Simulation summary

When the etch step (*Si)3Si• + Br2(g) → (*Si)3SiBr + Br(g) (the dangling bond taking Br from Br2) on Si(111) capped by a monolayer of F, one on each topmost Si (lateral cell area of 1.15 nm²) is calculated with HSE06-D3(BJ)//r2SCAN+rVV10 with a CCSD(T) cluster correction (remark: not checked against measurements), the energy change on desorption of the gaseous product is 0.04 eV. When the etch step (*O)SiF3 + COF2(g) → *OCOF + SiF4(g) (COF2 breaking the last Si-O back bond; once the site has reacted with 2 HF) on (101) face of low cristobalite (SiO2) bearing 4.9 F atoms per nm² (periodic slab with a lateral area of 1.63 nm²) is calculated with HSE06-D3(BJ)//r2SCAN+rVV10 (remark: not checked against measurements; a better way to the gas may need less), the E_des of the gaseous product is 0.26 eV.